Simulation summary

## monoclinic intermetallic Au$_{3}$Sn$_{2}$Bi$_{2}$ in C2/m
PBEsol results
K$_{0}$: 70 GPa

## tetragonal Ba$_{2}$CrO$_{3}$F in P4/nmm
PET-OMat-S (machine-learned potential) results
G$_{VRH}$: 37.89 GPa
aggregate Young's modulus Y (VRH): 98.90 GPa
stiffness matrix element C11: 175.6 GPa
stiffness matrix element C12: 60.80 GPa
stiffness matrix element C13: 50.19 GPa
stiffness matrix element C33: 110.1 GPa

## monoclinic germanium(IV) oxide (GeO$_{2}$) in C2/m
PBEsol results
heat of formation: -1.71 eV per atom
experiment: GeO2 (phase not stated): formation enthalpy = -580 kJ/mol, or -2 eV/atom (298 K)

## trigonal strontium iron chromium oxide SrFeCr$_{2}$O$_{8}$ in P$\bar{3}$, F on the O site (1-fold site), 1-in-24 replacement
PBEsol results
remark: doubtful
density of states N(E) averaged over approximately E$_{F}$ ± 0.4 eV: 0.259 states/eV per atom
degree of spin polarisation around E$_{F}$: -96.21 %
net spin magnetization integrated over the cell: 11 μB
highest spin moment of any atom: 3.354 μB

## monoclinic Ga$_{3}$Al$_{2}$P$_{2}$As$_{3}$ in Cm, neutral Al-on-As antisite (next to 3 Al and 1 Ga), simulation box of 30 atoms
HSE06 results
remark: doubtful: the moment doesn't fit the electron count, so bands are partly filled on this k-mesh
theoretical largest spacing between adjacent energy levels near the Fermi level: 0.697 eV
theoretical ε(lowest unoccupied) − ε(highest occupied): 0.000 eV
net spin magnetization integrated over the cell: 1.5 μB
highest spin moment of any atom: 0.219 μB

## orthorhombic GaAlNP in Pmc2$_{1}$
PBEsol results
cell volume per atom: 15.0 Å³/atom

## Mg2Cd2HgSeTe4 in C2
LDA results
remark: doubtful: it includes the strain energy of another functional's geometry
mixing enthalpy with respect to I$\bar{4}$ Cd$_{4}$HgSeTe$_{4}$ and I$\bar{4}$ Mg$_{4}$HgSeTe$_{4}$: 1.406 meV atom⁻¹

## monoclinic intermetallic La$_{3}$Ag$_{3}$Zn$_{8}$ in C2/m, neutral Zn-on-La antisite (site 1 of 2), 28-atom host supercell, chemical potentials taken from the elemental phases
HSE06 results
remark: doubtful: it includes the strain energy of another functional's geometry
E$_{f}$: 1.90 eV

## tetragonal intermetallic Pd$_{4}$CuNiIn$_{6}$ in I4/mmm
MACE-MPA-0 (machine-learned potential) results
cell volume per atom: 17.4 Å³/atom

## orthorhombic Ga$_{3}$AlP$_{3}$As in Pmm2, neutral Al monovacancy (next to 2 As and 2 P), 32-atom host supercell, chemical potentials taken from the elemental phases
r2SCAN+D3(BJ)-ATM results
E$_{f}$: 4.80 eV

## orthorhombic Cd$_{4}$SSe$_{3}$ in Amm2, neutral native S interstitial, 32-atom host supercell, chemical potentials taken from the elemental phases
HSE06 results
remark: doubtful: it includes the strain energy of another functional's geometry
E$_{f}$: 1.34 eV

## Rh4CoGa5 in P4/mmm, (110) surface, 6.3 Å film
PBEsol results
density of states N(E) averaged over approximately E$_{F}$ ± 0.2 eV: 0.554 states/eV per atom
degree of spin polarisation around E$_{F}$: -9.36 %